4H-SiC, Cu at the Si position, 4H polytype, charge 0, spin 3/2, on the hexagonal site of Si, about C3v symmetry
functional: HSE06 hybrid DFT
total spin-up minus spin-down population of the C atoms: 2.15 electrons
total spin-up minus spin-down population of the Cu atoms: 0.68 electrons
total spin-up minus spin-down population of the Si atoms: 0.17 electrons